Calculated properties

Within B2GP-PLYP-D3(BJ)//ωB97X-D3(BJ), the gas-phase dissociation ZnEt(OSiMe3) → Zn(OSiMe3) + C2H5 (remark: not checked against measurements) is found to have a bond dissociation energy at 0 K of 2.94 eV.